Computed values

Calculations on the band of the Si-H stretch of SiH bonded to Ge and two Si (one mode per cell) at the reacting site after the step Br* + H* → HBr(g) (at two bonded surface atoms (Ge-Br and Ge-H)) on Si(110) slab with H atoms on the remaining surface sites (cell covering 1.3 square nanometres) with rev-vdW-DF2 (remark: the product may have lower forms) yield a mean length of the stretching bonds of 1.511 Å. Calculations on a Zn atom (bonded to 4 O at 1.92 to 2.03 Å) (the highest in coupling of 3 such) in amorphous In-Zn oxide (In:Zn = 1:1) (defect-free, quenched sample 7) with r2SCAN with semicore states (remark: such values missed their lab check; a learned potential made the glass) yield a quadrupole coupling C_Q of ⁶⁷Zn of 20.9 MHz. Calculations on one impact of a neutral 50 eV Ar atom on bare α-SiO2 (quartz) (0001), siloxane-closed (normal incidence, impact parameter 1.66 Å to a topmost O and 1.59 Å to a second O 0.2 Å below the top, T = 0 K, at maximum force on the projectile) with PBEsol on r2SCAN geometries (remark: not checked against measurements; one trajectory, not a mean) yield a potential energy (relative to the slab at rest and the projectile far away) of 19.32 eV. With DFT-HSE06, we obtain for the complex formed by magnesium replacing silicon and magnesium replacing silicon in 4H-SiC (4H polytype, charge +1, spin 5/2, on the hexagonal site of Si and the quasi-cubic site of Si, about Cs symmetry, nucleus: C with 3 Si at 1.85 Å and 1 Mg at 2.11 Å, 3.24 Å from the atom with the most spin) a principal ¹³C hyperfine value (smallest in size) of 0.53 MHz, a principal ¹³C hyperfine value (middle in size) of 0.90 MHz, a principal ¹³C hyperfine value (largest in size) of 22.5 MHz and a core-polarization part of the isotropic ¹³C hyperfine coupling of -8.91 MHz. With PBEsol ΔSCF on r2SCAN+rVV10 geometries, we obtain for a surface Hf atom (bonded to 6 O, and to Cl of the adsorbate; 1.5 Å below the adsorbate-free surface's top heavy atom) beside intact adsorbed GeCl4 on hydroxylated monoclinic HfO2(-111) surface (2.3 terminal OH/nm², 2.3 bridging OH/nm²) (adsorbed at a surface density of 0.76 × 10¹⁴ per cm²) (remark: its lab check passed, but had no case like this; at best metastable, as a reacted form is lower; less sure for a transition metal in a compound) a core-level Hf 4f7/2 binding-energy shift (relative to the substrate's own line) of 0.27 eV. With rev-vdW-DF2, we obtain for the CH(CH2CH3)CH2CH2CH2CH2 ring adsorbed on Ir(100) a longest C-C bond length within the adsorbate of 1.55 Å and a C-H bond length within the adsorbate of 1.16 Å. With DFT-r2SCAN, we obtain for lanthanum replacing molybdenum in MoN [Pnma] (rich limits from the elemental reference phases or the onset of spontaneous vacancy formation, neglecting secondary compound phases) (remark: not checked against measurements; the perfect host can distort, which makes this less sure) a solution energy (Mo-rich, La from bulk La) of 1.93 eV and a solution energy (N-rich, La from bulk La) of 0.91 eV. With rev-vdW-DF2//r2SCAN+rVV10, we obtain for CF2 adsorbed on Ge(111), with one H on each top Ge atom (coverage 0.80 per nm², intact) (remark: not checked against measurements; at best metastable, as a reacted form is lower in r2SCAN+rVV10) an adsorption energy (negative if bound) of -0.31 eV.